We ran r2SCAN on Ni3Se8 [R-3, No. 148] and found that its calculated electronic band gap is 0.00 eV.